We ran HSE06 on the N_O-N_O complex in β-gallium sesquioxide (charge -1, spin 1/2, on the O site with 3 Ga at a mean 1.87 Å and the O site with 3 Ga at a mean 1.87 Å, about C2h symmetry, nucleus: Ga with 1 N at 1.90 Å and 5 O at 1.97 to 2.15 Å, 1.9 Å from the atom with the most spin, mean of 2 alike) (remark: this charge is never the stable one; the isotropic part lacks core polarization) and found that its A_iso(⁶⁹Ga) is -82.5 MHz and its anisotropic part (A∥ − a_iso)/2 of the ⁶⁹Ga hyperfine interaction is 1.87 MHz.

We ran DD-PBE0 on HSE06 geometries on Fe_Ga in gallium mononitride (GaN) (charge 0, spin 5/2, about C3v symmetry, nucleus: Ga with 4 N at 1.95 Å, 3.18 Å from the atom with the most spin, mean of 3 alike) (remark: the isotropic part lacks core polarization) and found that its A_iso(⁶⁹Ga) is 4.91 MHz and its anisotropic part (A∥ − a_iso)/2 of the ⁶⁹Ga hyperfine interaction is 1.07 MHz.